First-principles data

formula	space group	theory	remark	result
BrLaO2Pb	#107	DFT (PBEsol)	-	hole effective mass (harmonic mean over directions) 2.301 m₀; shear modulus (VRH average) 22.26 GPa; E_VRH 55.11 GPa; single-crystal elastic constant C11 103.1 GPa; single-crystal elastic constant C12 44.78 GPa
Mg3Sb2O8	R-3m	TASK	doubtful	hole effective mass (harmonic mean over directions) 1.232 m₀
AlAsO4	P21	DFT (PBEsol)	doubtful	hole effective mass (harmonic mean over directions) 3.299 m₀
As2BaMg2Sb2Sr3	#8	DFT (PBEsol)	-	hole effective mass (harmonic mean over directions) 0.367 m₀; shear modulus (VRH average) 22.40 GPa; E_VRH 56.18 GPa; highest Gamma-point phonon wavenumber of the calculated cell 254.0 1/cm; ΔH_mix relative to BaSr3Mg2Sb4 (Cm) and BaSr3Mg2As4 (Cm) -5.466 meV/atom; Poisson's ratio from the Hill-averaged bulk and shear moduli 0.254